Calculated properties

DFT (r2SCAN) predicts that the 12 O atoms (those within 4 Å of the defect) at interstitial H (charge -1; as H on metal; nearest metals Zn at 1.7 Å, In at 2.0 Å, Zn at 2.1 Å, Ga at 2.7 Å and Ga at 3.4 Å) in InGaZnO4 (amorphous, quench rate = 270 K/ps) (remark: not checked against measurements; a learned potential made the glass; usually not the lowest form at this charge; without the cell's charged background, about 0.2 eV higher per unit of positive charge) has an initial-state ⟨E_B(defect) − E_B(no defect)⟩ for the O 1s level of the same atoms of -0.02 eV.